## HfTaAlC (P-6m2)
r²SCAN results
R(450 nm): 46 %
R(550 nm): 43 %
R(633 nm): 47 %
R(650 nm): 48 %

## LaY2Ag (P4/mmm)
r²SCAN results
R(450 nm): 57 %
R(550 nm): 55 %
R(633 nm): 59 %
R(650 nm): 59 %

## CaY4Bi5 (Immm)
r2SCAN+rVV10 results
R(450 nm): 37 %
R(550 nm): 33 %
R(633 nm): 34 %
R(650 nm): 35 %

## Sc5Pb3 (P6_3/mcm)
r²SCAN results
R(450 nm): 46 %
R(550 nm): 48 %
R(633 nm): 52 %
R(650 nm): 53 %

## Cu8SeS5 (F-43m)
r²SCAN results
R(450 nm): 24 %
R(550 nm): 17 %
R(633 nm): 6 %
R(650 nm): 5 %

## Sr5GeSi2 (I4/mcm)
r²SCAN results
R(450 nm): 48 %
R(550 nm): 45 %
R(633 nm): 42 %
R(650 nm): 40 %

## Mg4IrPdSi2 (P-6m2)
r²SCAN results
R(450 nm): 46 %
R(550 nm): 48 %
R(633 nm): 48 %
R(650 nm): 47 %

## ScHf2Zr (Imm2)
r²SCAN results
R(450 nm): 55 %
R(550 nm): 59 %
R(633 nm): 53 %
R(650 nm): 52 %

## Y2RhSb (P2_1/m)
r²SCAN results
R(450 nm): 46 %
R(550 nm): 46 %
R(633 nm): 49 %
R(650 nm): 49 %

## Cs4TlPb3F12 (Im-3m)
r²SCAN results
R(450 nm): 6 %
R(550 nm): 5 %
R(633 nm): 3 %
R(650 nm): 3 %

## Ni3Al2 (P63/mmc)
r²SCAN results
R(450 nm): 56 %
R(550 nm): 63 %
R(633 nm): 69 %
R(650 nm): 69 %

## Zr9Mo4Ir (P63/mmc)
r²SCAN results
R(450 nm): 57 %
R(550 nm): 58 %
R(633 nm): 62 %
R(650 nm): 63 %